Simulation summary

1. Sc2NbZn(110) surface in #123, 4.3 Å thick layer: PBEsol theoretical bandgap 0.00 eV
2. TaCu2Al in P4mm, (110) surface, 4.0 Å film: PBEsol WF 4.43 eV
3. KYO2(11-20) surface in #194, 6.9 Å thick layer: HSE06 theoretical bandgap 3.15 eV
4. HfSe5 in Cmcm, sheet, 1 layer: BEEF-vdW cleavage energy 0.18 J/m^2
5. Ba2H2O2ClI in #156: r²SCAN a-axis length 4.486 Å, lattice parameter c 11.10 Å
6. CdZn7S5Se3 in P3m1: PBEsol theoretical largest Eg near the Fermi energy 1.248 eV, theoretical ε(lowest unoccupied) − ε(highest occupied) 1.248 eV
7. YFBr2 in P63/mmc: HSE06+D3 a-axis length 3.960 Å, lattice parameter c 14.36 Å, calculated density 4.560 g cm⁻³, mean NN distance 2.635 Å, mean interlayer distance 7.180 Å
8. TaTi5In2 in #139: optB88-vdW (remark: doubtful: it includes the strain energy of another functional's geometry) mixing enthalpy with respect to P4/mmm Ti3In and P4/mmm Ta3In -56.77 meV/atom
9. RbNbS3(010) surface in #36, 12.2 Å thick layer: HSEsol theoretical Eg (direct) 0.436 eV
10. dysprosium vanadate(110) surface in #141, 7.6 Å thick layer: PBEsol mean NN distance 1.800 Å, distance between the top and bottom atomic planes of the slab 6.944 Å, closest atom–atom distance 1.693 Å
11. rubidium tetrathioarsenate in #217: revTPSS directional harmonic mean hole mass ⟨1/mh*⟩⁻¹ 1.966 mₑ
12. InGa2N2As(11-20) surface in #156, 3.6 Å thick layer: r²SCAN valence band maximum below the vacuum level 5.63 eV
13. La3GeSe2 in #71, neutral missing lanthanum atom (site 2 of 2), 30-site supercell: PBEsol DOS within ~0.4 eV of EF 0.364 states/eV per atom
14. Rb2VF4 in #139, cesium substitutional on rubidium, 1-in-8 replacement: vdW-DF2 net spin magnetic moment per cell 0.000 μ_B, maximum spin magnetic moment on a single atom 2.673 μ_B
15. Ca2Ru2O7 in #141, palladium substitutional on ruthenium, 1-in-8 replacement: r²SCAN a-axis length 7.190 Å, lattice parameter c 10.17 Å, ⟨d⟩ from the doped site to its 6 NNs 2.012 Å, change in average atomic volume 0.161 %
16. CsMgBi(100) surface in #129, 10.0 Å thick layer: PBEsol valence band maximum below the vacuum level 3.12 eV
17. SnGe5(010) surface in #11, 6.2 Å slab, dangling bonds saturated with H: vdW-DF-cx electron affinity 3.32 eV
18. Au10Zn2Bi in #2, gallium substitutional on zinc (site 1 of 2), 1-in-4 replacement: r²SCAN (remark: doubtful: it includes the strain energy of another functional's geometry) substitution energy 0.15 eV
19. Fr2NaFeCl6 in #225, neutral missing chlorine atom, 30-site supercell: HSE06 theoretical largest Eg near the Fermi energy 0.916 eV, theoretical ε(lowest unoccupied) − ε(highest occupied) 0.686 eV, net spin magnetic moment per cell 14 μ_B, maximum spin magnetic moment on a single atom 4.200 μ_B
20. B5PAs2Sb2(010) surface in #44, 6.9 Å thick layer: vdW-DF2 (remark: doubtful: it includes the strain energy of another functional's geometry) surface formation energy 0.97 J/m^2
21. MgRh2 in #227, barium substitutional on magnesium, 1-in-8 replacement: LDA DOS within ~0.4 eV of EF 0.996 states/eV per atom
22. FeN2 in Pnnm, (010) surface, 6.8 Å film: r²SCAN mean NN distance 1.488 Å, distance between the top and bottom atomic planes of the slab 5.236 Å, closest atom–atom distance 1.262 Å
23. Cu2Ru3O8(100) surface in #12, 4.7 Å thick layer: r²SCAN (remark: doubtful: the cells may be in different spin or electronic states, so their differences needn't come from the stated change) spin polarization ratio near the Fermi energy 53.12 %
24. ZrTiPd in P4/nmm, (100) surface, 7.9 Å film: r2SCAN+rVV10 WF 3.72 eV
25. Pd2Au5Hg2 in #12: r²SCAN mean separation ⟨d⟩ between mercury and its 12 closest neighbors 2.946 Å
26. SnGe2SiO8 in #65, neutral missing oxygen atom (next to 2 Ge and 1 Sn), 24-atom supercell, referenced to the pure elements: rSCAN (remark: doubtful: it includes the strain energy of another functional's geometry) ΔEf 4.46 eV
27. MnTe4 in #124: r²SCAN (remark: not the ground state; doubtful: it relaxed to a cell whose proportions differ from the given one's by over 8%) cell volume per atom 30.8 Å^3/atom
28. Sb4SeTe5 in P2/m: MACE-MPA-0+D3(BJ) (machine-learned potential) bulk modulus K 36 GPa
29. Sc4IrAg3 in #166, neutral missing silver atom (next to 3 Ag, 3 Ir and 8 Sc), 32-site supercell: r²SCAN DOS within ~0.4 eV of EF 0.711 states/eV per atom
30. BaSrZr2O6(100) surface in #121, 5.8 Å thick layer: PBEsol mean NN distance 2.102 Å, distance between the top and bottom atomic planes of the slab 4.723 Å, closest atom–atom distance 1.919 Å
31. In4Se3S in #6, neutral missing selenium atom (site 1 of 3), 32-atom supercell, referenced to the pure elements: HSE06+D3(BJ) (remark: doubtful: it includes the strain energy of another functional's geometry) ΔEf 2.72 eV
32. Zr2Al3 in #43: HSE06 DOS within ~0.4 eV of EF 0.419 states/eV per atom